3R-WS2, 2D slab, 3L / LDA (remark: doubtful) / electron affinity: 4.27 eV
Au / PET-OMat-S (machine-learned potential) / bulk modulus: 131 GPa; vs experimental value: bulk modulus = 173.2 GPa (300 K)